Simulation summary

| compound | symmetry | case | method | remark | result |
|---|---|---|---|---|---|
| trigonal W2SSe3 | P3m1 | neutral vacancy on the tungsten sublattice (next to 3 S and 3 Se), 24 atoms per supercell | DFT (LDA) | doubtful | net spin moment of the cell 0.359 μB; largest spin moment on one atom 0.062 μB |
| trigonal InAlN2 | P3m1 | zinc on the aluminum site (site 2 of 2), on 1 of 8 sublattice sites | DFT-PBEsol | doubtful | net spin moment of the cell 0.367 μB; largest spin moment on one atom 0.062 μB |
| rhombohedral ZnSnN2 | R3m | neutral vacancy on the zinc sublattice, 28 atoms per supercell | DFT (LDA) | doubtful | net spin moment of the cell 1.901 μB |
| monoclinic InGaAl2O6 | Cm | neutral vacancy on the aluminum sublattice (6-fold site), 30 atoms per supercell | DFT-PBEsol | - | net spin moment of the cell 3 μB; largest spin moment on one atom 0.513 μB |